DFT results

SiO2 on (1-100) 4H-SiC, added C atom (bonded to 1 O at 1.13 Å and 1 C at 1.33 Å with an angle of 174°; 1.0 Å into the amorphous SiO2 from the interface) at interstitial C (charge 0; 1.0 Å into the amorphous SiO2 from the interface) in a stack by HSE06 (remark: one small model of the interface; includes a wider rearrangement of the stack; atoms move off their sites) => carbon partial atomic charge (IAO scheme, ground state) 0.55 e